First-principles data

With r2SCAN+rVV10, we obtain for TiV2S7 (P21/m) (remark: the magnetic order is undecided) a highest magnetic moment on any atom of 1.28 Bohr magnetons, a saturation magnetic polarisation J_s of 0.13 T, an abs((N_↑ − N_↓)/(N_↑ + N_↓)) at E_F of 97 % and an E(lowest non-FM order) − E(FM) of 2 meV per magnetic atom.